Computed values

Calculations on HfO2 (Pca21) with DFT-LDA (remark: doubtful: it includes the strain energy of another functional's geometry) yield an energy relative to the P21/c phase of 17.51 meV/atom.

Calculations on orthorhombic zirconium diselenide (No. 29) with LAK (remark: doubtful: it includes the strain energy of another functional's geometry) yield an energy relative to the P21/c phase of 41.44 meV/atom.

With TPSS, we obtain for WO3 (Pm-3m) (remark: doubtful: it includes the strain energy of another functional's geometry) an energy relative to the P21/c phase of 21.10 meV/atom.

With AM05, we obtain for NaSb (F-43m) (remark: doubtful: it includes the strain energy of another functional's geometry) an energy relative to the P21/c phase of 999.6 meV/atom.

Calculations on tetragonal TiVO4 (No. 119) (input structure: Imm2) with MACE-MPA-0 (machine-learned potential) yield an energy relative to the P21/c phase of 5.59 meV/atom.

Calculations on tetragonal silver telluride (No. 139) with DFT-LDA (remark: doubtful: it relaxed to a cell whose proportions differ from the given one's by over 8%) yield an energy relative to the P21/c phase of 101.7 meV/atom.

With SevenNet-0 (machine-learned potential), we obtain for rutile titanium dioxide (No. 136) an energy relative to the P21/c phase of -31.39 meV/atom.

Calculations on trigonal zirconium disulfide (No. 164) with PBE+D3(BJ) yield an energy relative to the P21/c phase of -7.63 meV/atom.

Calculations on ferroelectric orthorhombic zirconium dioxide with DFT-LDA (remark: doubtful: it includes the strain energy of another functional's geometry) yield an energy relative to the P21/c phase of 12.12 meV/atom.

Calculations on rhombohedral Pb2SnTiO6 (No. 160) with MACE-MPA-0 (machine-learned potential) yield an energy relative to the P21/c phase of 2.72 meV/atom.